Calculated properties

amorphous InGaZnO4 with 6.9 OH per nm², surface Zn atom (bonded to 4 O; 2.5 Å below the adsorbate-free surface's top heavy atom) beside the adsorbed product of the step O-AlEt2* + H2O → O-AlEt(OH)* + C2H6 (earlier: AlEt3 monomer binds at O-H and loses Et as C2H6), coverage 0.86 per nm² | HSE06 ΔSCF on r2SCAN+rVV10 geometries (remark: its lab check passed, but had no case like this; one small patch, and a learned potential made the glass; the surface is metastable, as it has a lower form; its calibration, in a metal, may not carry over; the product may have lower forms) | core-level Zn 2p3/2 binding energy (from the vacuum level of the adsorbate-free surface, calibrated to one measured line): 1026.12 eV
hydroxylated wurtzite ZnO(0001), with 5.6 bridging OH per nm², surface Zn atom (bonded to 3 O; 1.5 Å below the adsorbate-free surface's top heavy atom) beside intact adsorbed MoF6, coverage 0.92 per nm² | PBEsol ΔSCF on r2SCAN+rVV10 geometries (remark: its lab check passed, but had no case like this; the slab has an unscreened polarization field; partly dissociated, with a bond stretched by over 18%; the slab's own field lowers the top's lines by roughly 0.2 eV against the substrate's; its calibration, in a metal, may not carry over; a bond of the surface opens) | core-level Zn 2p3/2 binding energy (from the vacuum level of the adsorbate-free surface, calibrated to one measured line): 1025.03 eV
H–Ge(100)(2×1) with one Ge–H bond per dimer atom, Zn atom (in C2H5Zn; bonded to C, and to Ge of the surface) of the adsorbed product of the step Ge-H* + ZnEt2 → Ge-ZnEt* + C2H6, coverage = 0.78/nm2 | PBEsol ΔSCF on r2SCAN+rVV10 geometries (remark: its lab check passed, but had no case like this; its calibration, in a metal, may not carry over; the product may have lower forms) | core-level Zn 2p3/2 binding energy (from the vacuum level of the adsorbate-free surface, calibrated to one measured line): 1026.95 eV